Calculated properties

With r2SCAN meta-GGA, we obtain for NaLi11Ag6BiSb5 [P-4m2] a formation energy of -0.5 eV per atom. With HSE06 hybrid DFT, we obtain for Zn<sub>4</sub>Sn<sub>2</sub>SeS<sub>3</sub>Cl<sub>8</sub> [P2/c] a computed band gap of 2.3 eV. With HSE06 hybrid DFT, we obtain for LaGdCuTiO<sub>6</sub> [P2<sub>1</sub>] a largest atomic moment of 6.85 μB, a magnetisation of 0.00 T and a lead of parallel spins over the best other order of -45 meV per magnetic atom. With r²SCAN+rVV10, from the optical spectrum, we obtain for Mg2ZrS3 [P-3m1] a plasma energy of the free electrons of 2.73 eV.